Calculated properties

| compound | symmetry | system | theory | result |
|---|---|---|---|---|
| TaVB3 | Cmcm | (001) surface, 4.6 Å film | r²SCAN | work function 4.8 eV |
| Mn2Ni4Zn3 | C2/m | (001) surface, 14.7 Å film | PBEsol+DMFT | largest lasting moment of a d shell in the paramagnet 3.317 μB; largest instantaneous moment of a d shell 3.494 μB |
| K2PbSSe(010) surface | P2_1/m | 6.5 Å slab | MVS | electron affinity 1.1 eV |
| Sr2Au2Al | Fdd2 | - | SevenNet-0 (machine-learned potential) | volume 27 Å³ per atom |